BaZrO3 perovskite with combined La_Ba and K_Ba substitution (1 and 1 per 8 f.u.), lowest arrangement found, stress-free, space group P-4m2, pseudocubic axes a ≤ b ≤ c by PBEsol on r²SCAN+rVV10 geometries (remark: not checked against measurements) -> average Born effective charge of Ba along the a axis 2.67 e, mean Born effective charge Z*_bb of Ba 2.67 e, mean cc component of the Born effective charge tensor of Ba 2.82 e, average Born effective charge of K along the a axis 1.22 e, mean Born effective charge Z*_bb of K 1.22 e, mean cc component of the Born effective charge tensor of K 1.28 e
perovskite BaTiO3 with 3 Y for Ba and 3 Al for Ti in 8 formula units, one quasi-random cell, stress-free, space group P1, pseudocubic axes a ≤ b ≤ c by PBEsol on r²SCAN+rVV10 geometries (remark: not checked against measurements) -> average Born effective charge of Ba along the a axis 2.84 e, mean Born effective charge Z*_bb of Ba 2.89 e, mean cc component of the Born effective charge tensor of Ba 2.85 e, average Born effective charge of Y along the a axis 3.88 e, mean Born effective charge Z*_bb of Y 4.01 e, mean cc component of the Born effective charge tensor of Y 4.05 e